crystal, system, functional, remark, intrinsic-atomic-orbital (IAO) charge of N (ground state) [e]
Al2O3 on Al0.25Ga0.75N(0001), N atom (bonded to 1 Al at 1.87 Å and 3 Ga at 1.94 to 1.97 Å; 3.3 Å from the defect's centre; 6.1 Å into the Al0.25Ga0.75N from the interface at the N face (000-1) of Al0.25Ga0.75N) at an N vacancy (charge 0; spin moment 1 μB; 6.1 Å into the Al0.25Ga0.75N from the interface at the N face (000-1) of Al0.25Ga0.75N) in a stack, HSE, one small model of the interface; the glass has partly ordered, -0.91
SiO2-covered Si3N4 (model 2), N atom (bonded to 3 Si at 1.71 to 1.73 Å; 1.7 Å from the defect's centre; 6.2 Å into the amorphous Si3N4 from the interface) at a Si dangling bond (backed by three N) (charge -1; 5.4 Å into the amorphous Si3N4 from the interface) in a stack, HSE, one small model of the interface; the defect has rebonded away from its first site, -1.14
Si2N2O on Si(001), N atom (bonded to 3 Si at 1.68 to 1.72 Å; 3.7 Å into the amorphous Si2N2O from the interface) in a stack, HSE, one small model of the interface, -1.16